Simulation summary

SCAN predicts that PdSe in F-43m (remark: doubtful: it includes the strain energy of another functional's geometry) has a formation energy of -0.11 eV per atom.